Y2AgSi in Fm-3m was studied in r²SCAN, where its mean density of states in a window of roughly ±0.2 eV centred on EF equals 0.716 states/eV per atom, its mean carrier speed at the Fermi energy equals 3.183 10⁵ m/s, its GH equals 33.63 GPa, its isotropic Young's modulus in the Voigt–Reuss–Hill (VRH) scheme equals 88.32 GPa, its C11 equals 110.8 GPa and its C12 equals 62.77 GPa.
RuZnGa2 in P4/mmm was studied in LDA, where its mean density of states in a window of roughly ±0.2 eV centred on EF equals 0.514 states/eV per atom and its mean carrier speed at the Fermi energy equals 4.736 10⁵ m/s.
CoNiAg in Imm2 (using the CoNiCu cell parameters) was studied in GAM, where its mean density of states in a window of roughly ±0.2 eV centred on EF equals 1.233 states/eV per atom, its mean carrier speed at the Fermi energy equals 2.302 10⁵ m/s, its spin polarization ratio near the Fermi energy equals -79.62 % and its maximum spin magnetic moment on a single atom equals 1.795 μ_B.
Within r²SCAN+SOC, Ti3Pt2Ga in P4/mmm is found to have a mean density of states in a window of roughly ±0.2 eV centred on EF of 0.975 states/eV per atom.
Within HSE06, Nb2Cr in I4/mcm is found to have a mean density of states in a window of roughly ±0.2 eV centred on EF of 0.786 states/eV per atom, a GH of 33.55 GPa, an isotropic Young's modulus in the Voigt–Reuss–Hill (VRH) scheme of 95.27 GPa, a C11 of 240.5 GPa, a C12 of 181.8 GPa and a C13 of 170.8 GPa.
Ag7In in Fm-3m was studied in mBEEF, where its mean density of states in a window of roughly ±0.2 eV centred on EF equals 0.193 states/eV per atom.
Within r²SCAN, YFe2GeSi in I4mm (under biaxial strain of +1.5% in the (001) plane, other dimensions fixed) (remark: doubtful: it relaxed to a cell whose proportions differ from the given one's by over 8%) is found to have a mean density of states in a window of roughly ±0.2 eV centred on EF of 0.319 states/eV per atom, a spin polarization ratio near the Fermi energy of -3.79 %, a maximum spin magnetic moment on a single atom of 2.748 μ_B, an E_strained − E_unstrained of 6.286 meV atom⁻¹ and an average in-plane stress (σxx + σyy)/2 (tensile > 0) of 3.969 GPa.
Within r²SCAN, Zr2ZnSi in P4/mmm is found to have a mean density of states in a window of roughly ±0.2 eV centred on EF of 0.745 states/eV per atom, a mean carrier speed at the Fermi energy of 4.194 10⁵ m/s, an isotropically averaged Drude plasma energy of 5.118 eV, an ωp (basal plane) of 5.734 eV, an intraband plasma frequency ωp (E ∥ c) of 3.579 eV and a directionally averaged resistivity–mean free path product of 9.646 10⁻¹⁶ Ω m².
Within GAM, La2Cu2Sn in Cmmm is found to have a mean density of states in a window of roughly ±0.2 eV centred on EF of 0.872 states/eV per atom, an isotropically averaged Drude plasma energy of 3.439 eV and a directionally averaged resistivity–mean free path product of 15.25 10⁻¹⁶ Ω m².
MgZrPdAg in F-43m was studied in r²SCAN+SOC, where its mean density of states in a window of roughly ±0.2 eV centred on EF equals 0.731 states/eV per atom and its mean carrier speed at the Fermi energy equals 4.218 10⁵ m/s.
VSnS3Se in P3m1 (using the VPtS3Se cell parameters) was studied in SCAN+rVV10, where its mean density of states in a window of roughly ±0.2 eV centred on EF equals 0.220 states/eV per atom, its spin polarization ratio near the Fermi energy equals 88.73 % and its maximum spin magnetic moment on a single atom equals 1.319 μ_B.
Within WC, MgZr2Si in P4/mmm is found to have a mean density of states in a window of roughly ±0.2 eV centred on EF of 0.888 states/eV per atom and a mean carrier speed at the Fermi energy of 3.587 10⁵ m/s.